Simulation summary

We ran rev-vdW-DF2 on CNH2* → NH2* + C* on N/Ti-terminated TiN(100) and found that its carbon-nitrogen distance in the activated complex (bond being broken) is 2.21 Å, its magnitude of the imaginary frequency at the transition state in the rigid-slab approximation is 237 cm^-1, its Bader charge on the adsorbate in the transition state (net) is -0.33 e and its zero-point energy correction to the forward activation energy is -0.12 eV.
When scission of surface-bound CNH into surface-bound NH and a carbon adatom on Ni(111) is calculated with rev-vdW-DF2, the carbon-nitrogen distance in the activated complex (bond being broken) is 1.85 Å, the magnitude of the imaginary frequency at the transition state in the rigid-slab approximation is 532 cm^-1, the Bader charge on the adsorbate in the transition state (net) is -0.90 e and the zero-point energy correction to the forward activation energy is 0.00 eV.
When CH3N* → CH3* + N* on Mo(110) is calculated with rev-vdW-DF2, the carbon-nitrogen distance in the activated complex (bond being broken) is 2.06 Å, the magnitude of the imaginary frequency at the transition state in the rigid-slab approximation is 577 cm^-1, the Bader charge on the adsorbate in the transition state (net) is -1.14 e and the zero-point energy correction to the forward activation energy is -0.12 eV.
We ran rev-vdW-DF2 on CH3N(a) → CH3(a) + N(a) on the Si-terminated (110) face of Mo5Si3 and found that its carbon-nitrogen distance in the activated complex (bond being broken) is 2.07 Å, its magnitude of the imaginary frequency at the transition state in the rigid-slab approximation is 628 cm^-1, its Bader charge on the adsorbate in the transition state (net) is -1.42 e and its zero-point energy correction to the forward activation energy is -0.12 eV.